r²SCAN+rVV10 predicts that tetragonal La₃CS₂ (I4/mmm) has an enthalpy of formation of -1.67 eV atom⁻¹.
HSE predicts that monoclinic LaBiInGaO₆ (Pc) has a calculated minimum direct band gap of 4.44 eV, a calculated fundamental gap including spin–orbit effects of 3.64 eV, a mass density of 8.10 g/cm3 and a formation energy with respect to competing phases of 90 meV/atom.
r²SCAN predicts that orthorhombic WMoSeS₃ (Pnma) has a V/N of 19.8 Å³ per atom.
a search for surface states (r²SCAN) gives orthorhombic AlSiCN (Pmn2₁) (face: (1 0 0)) a calculated surface band gap of 0.79 eV.
r²SCAN predicts that tetragonal W₂Ir₇Tl (I4/mmm) has a mass density of 19.39 g/cm3, a formation energy with respect to competing phases of 128 meV/atom, a cohesive energy E_c of 6.96 eV atom⁻¹ and a total density of states (TDOS) at E_F of 0.55 per eV per atom.
r²SCAN+U+rVV10 gives the (001) surface of Na2Co5O10 (P-1) (remark: may be polar) a surface formation energy of 1.05 J/m².
r²SCAN gives the orthorhombic CoB(101) surface (Cmcm) a vacuum work function of 5.26 eV.
r²SCAN gives tetragonal BaCuMgInSe₄ (I4̄) an ε_elec from r2SCAN of 6.64.
r²SCAN predicts that rhombohedral Hf₄Zr₈C₈S₅ (R3m) has a V/N of 15.2 Å³ per atom.
r²SCANh gives monoclinic Ga₁₅AlSn₇SiO₄₀ (Pm) a mass density of 5.75 g/cm3.
a learned potential (on structures that it relaxed and DFT didn't) gives monoclinic Na₂DyReO₆ (P2₁/c) (ion: H, by: interstitial, directions: 3) an energy barrier for interstitial hydrogen migration in three dimensions from a machine-learned interatomic potential of 0.60 eV.
r²SCAN predicts that Sc3Cu5 (P4/mmm) has a modulus of elasticity in shear of 42 GPa and a modulus of elasticity of 110 GPa.
r²SCAN predicts that orthorhombic Ta₂NiRhB₂ (Pmn2₁) has a calculated band gap of 0.00 eV.
HSE predicts that trigonal TiGe₃O₈ (P3₁21) has an enthalpy of formation of -2.04 eV atom⁻¹.
r²SCAN predicts that the neutral point defect V_O in monoclinic Y₃AuO₆ (C2/m) (oxygen-rich environment) has an E_form of 2.60 eV.
r²SCAN predicts that cubic Fe₂TaSi (Fm3̄m) has a calculated band gap of 0.00 eV.